Within GGA-PBE, a (110) film of CoFe (about 8 Å thick, with Pt for the outermost Fe) is found to have a magnetization M of 1.69 μB/atom.
Within GGA-PBEsol, Si3CGe2 (I-4m2) is found to have a unit cell dimension a of 3.621 angstrom and a lattice parameter c of 15.66 angstrom.
Within SevenNet-0 (machine-learned potential), Si substituting for Al in GaAlAs2 (P-4m2) (under +2% of biaxial strain in the (001) plane, 1 in 8) is found to have a substitution energy of 1.05 eV.
the (11$\bar{2}$0) ordered Sn$_{0.25}$Si$_{0.75}$ surface (R3m) (d$_{slab}$ = 4.0 Å, hydrogen termination) was studied in GGA-PBE, where its ionization potential (IP) equals 5.05 eV.
Within HSE, the point defect Cl$_{\mathrm{O}}$ (site 3 of 3) in Ta$_{2}$O$_{5}$ (Pmmn) (dopant: Cl, 5%) (remark: doubtful) is found to have a total spin moment per cell of 0.000 Bohr magnetons and a maximum local spin moment of 0.000 Bohr magnetons.
The neutral point defect V$_{\mathrm{Ta}}$ in TaMo$_{2}$CrN$_{4}$ (P$\bar{6}$m2) (periodic cell with 32 atoms) was studied in AM05 (remark: doubtful: the average over energy may be far from the value at the Fermi level itself, and can even change the other way), where its density of electronic states g(E) within roughly 0.4 eV on either side of the Fermi level equals 0.536 states/eV per atom.
Within revPBE, the (101) LaBiOSe$_{2}$ surface (P4/nmm) (t$_{film}$ = 7.9 Å) (remark: doubtful: the gap is so narrow that the bands may be crossed or inverted) is found to have a calculated minimum vertical band gap of 0.137 eV.
Within MACE-MPA-0 (machine-learned potential), the point defect Hf$_{\mathrm{Ta}}$ in ordered Ta$_{0.5}$Nb$_{0.5}$Co$_{2}$ (F$\bar{4}$3m) (site fraction 1/4) is found to have a substitution energy of -0.36 eV.
The point defect In$_{\mathrm{Zn}}$ (site 1 of 2) in ordered Mg$_{0.5}$Zn$_{0.5}$O (Ama2) (site fraction 1/8) was studied in LDA (remark: doubtful: it includes the strain energy of another functional's geometry), where its substitution energy equals 1.12 eV.
Within GGA-PBE, the neutral point defect Fe$_{\mathrm{Al}}$ in Fe$_{2}$AlB$_{2}$ MAB phase (periodic cell with 25 atoms) is found to have a density of electronic states g(E) within roughly 0.4 eV on either side of the Fermi level of 0.511 states/eV per atom, a DOS spin polarization near E$_{F}$ of -13.73 %, a total spin moment per cell of 16.76 Bohr magnetons and a maximum local spin moment of 2.603 Bohr magnetons.
Within GGA-PBE, the point defect Mn$_{\mathrm{Ti}}$ (site 2 of 2) in Ti$_{3}$TaSi$_{8}$ (C222) (site fraction 1/6) is found to have a substitution energy of 1.33 eV.
the (100) Sc$_{2}$O$_{3}$ surface (C2/m) (t$_{film}$ = 5.6 Å) was studied in GGA-PBEsol, where its ionization potential (IP) equals 6.40 eV.